DFT results

crystal, symmetry, theory, electron effective mass m* [m₀]
β-Ge₃N₄, -, PBE, 0.23
Ba₃O₂S, "I4/mmm, No. 139", LDA, 0.41